DFT results

crystal & space group & case & theory & remark & result \\
\hline
NiCo3Al2 & P4/mmm & - & r2SCAN & doubtful & N(E) within ~0.4 eV of EF 0.653 states/eV per atom; spin polarization near EF -56.54 %; max. atomic spin moment ms 1.424 Bohr magnetons \\
MgZr3Pt2PdAl2 & Cm & Al_Pt⁰ defect, 27-atom cell & HSE06 & - & N(E) within ~0.4 eV of EF 0.346 states/eV per atom \\
Au2Cu3InSn6 & R-3 & Au_Cu⁰ defect (next to 1 Au, 1 In and 6 Sn), 24-atom cell & optB86b-vdW & - & N(E) within ~0.4 eV of EF 0.382 states/eV per atom \\
Hf2Ge & I4/mcm & Au_Ge defect, 1 in 8 & HSE12s & - & N(E) within ~0.4 eV of EF 0.472 states/eV per atom \\
Ag7In & Fm-3m & Pb_In defect, 1 in 4 & PBEsol & - & N(E) within ~0.4 eV of EF 0.250 states/eV per atom \\
hcp Ag & - & Cu_Ag defect, 1 in 36 & HSE06 & - & N(E) within ~0.4 eV of EF 0.239 states/eV per atom \\
MoSi2 & Pnma & Al substituting for Si (10-fold site), 1 in 16 & r2SCAN & - & N(E) within ~0.4 eV of EF 0.155 states/eV per atom \\
NiAl8 & I4/mmm & Sn substituting for Al (next to 11 Al and 1 Ni), 1 in 24 & revTPSS & - & N(E) within ~0.4 eV of EF 0.399 states/eV per atom \\